When LuAlO3 in Pnma is calculated with r2SCAN+rVV10, the volume is 10 Å³ per atom.

When the (11-20) facet of Bi3SbTe6 in No. 160 is calculated with DFT (r2SCAN), the surface energy is 0.4 J/m².